We ran DFT-HSE06 on ZnPbO3 (R32, no. 155) and found that its cell volume per atom is 12 Å³/atom.

When Rb3AgH4 (Imm2) is calculated with DFT-HSE06, the cell volume per atom is 23 Å³/atom.

When Cd2Si2SbPAs2 (C2, no. 5) is calculated with DFT-r2SCAN, the cell volume per atom is 25 Å³/atom.

When TaNb2MoS8 (P-6m2) is calculated with GFN1-xTB (tight binding) (remark: doubtful: it relaxed to a cell whose proportions differ from the given one's by over 8%), the cell volume per atom is 17 Å³/atom.